Simulation summary

According to r2SCAN, tetragonal SrPt₂SnSi (P4/nmm) has a states at the Fermi level of 0.42 per eV per atom.
At the r2SCAN level, SrNiGa3 (I4mm) shows a formation energy of -0.46 eV per atom.
According to r²SCAN shifted to the HSE06 gap + spin-orbit coupling, trigonal TlCaLaBr₆ (P3̄1c) has a refractive index at 589 nm (across c) of 1.88 and a refractive index at 589 nm (along c) of 1.85.
At the r²SCAN+U level, rhombohedral Cs₄KLiFe₂F₁₂ (R3̄m) shows a quadrupole coupling size (Li) of 0.092 MHz, a highest NQR line (Li) of 0.046 MHz, a field gradient Vzz (Fe) of -0.70 ×10²¹ V/m² and a field gradient's asymmetry (Fe) of 0.00.
At the r2SCAN level, Ca2Ir4GeSi3 (P-4m2) shows a quadrupole coupling size (Ge) of 25.4 MHz and a highest NQR line (Ge) of 4.24 MHz.
At the r2SCAN level, cubic MgZrPtAg (F4̄3m) shows a mean Bader charge (Mg) of 1.59 e, a mean Bader charge (Zr) of 1.69 e, a mean Bader charge (Pt) of -2.25 e and a mean Bader charge (Ag) of -1.03 e.
According to r²SCAN+rVV10, orthorhombic Li₃NbSe₄ (Pmn2₁) has a field gradient Vzz (Nb) of 1.05 ×10²¹ V/m², a field gradient's asymmetry (Nb) of 0.60, a quadrupole coupling size (Nb) of 8.13 MHz and a highest NQR line (Nb) of 1.31 MHz.
At the r2SCAN level, tetragonal La₂Ir₃ZnAs₄ (P4̄m2) shows an electrons per atom (filled shells, La 5d) of 2.3, a band centre from the Fermi level (filled shells, La 5d) of -2.95 eV, an electrons per atom (filled shells, La 4f) of 0.2, a band centre from the Fermi level (filled shells, La 4f) of -1.77 eV, an electrons per atom (filled shells, Ir 5d) of 8.0 and a band centre from the Fermi level (filled shells, Ir 5d) of -2.98 eV.
According to r2SCAN, full-Heusler Ru₂CrAl has an absorption of a small sphere in water (400 to 700 nm) of 6.9 μm²/μm³ and an absorption of a small sphere in water (700 to 1350 nm) of 1.8 μm²/μm³.
At the r2SCAN level, tetragonal Nb₂WCr (P4/mmm) shows a sizes of spin moments (with spin-orbit coupling, Cr) of 1.42 μB.
At the r2SCAN level, orthorhombic La₂AuGe₃ (Imm2) shows a states at Fermi level with spin-orbit coupling of 0.54 per eV per atom.
According to r²SCAN+U, cubic Cs₂LiPuCl₆ (Fm3̄m) has a band centre from the valence band top (filled shells, Cl 3p) of -2.68 eV.
According to r2SCAN, triclinic La(H₂PO₂)₃ (P1̄) has a volume of 12.2 Å³ per atom.
At the r2SCAN level, Sc2Pt2In3Ga (Cm) shows an elastic constant (C11) of 180 GPa, an elastic constant (C12) of 77.6 GPa, an elastic constant (C13) of 81.0 GPa, an elastic constant (C22) of 162 GPa, an elastic constant (C23) of 109 GPa and an elastic constant (C33) of 128 GPa.
At the r2SCAN level, UCoGa5 (P4/mmm) shows a formation energy of -0.38 eV per atom.
According to r2SCAN, tetragonal Ti₂AuAl₂ (P4/mbm) has a mean interband ε2 from 800 to 2500 nm of 31.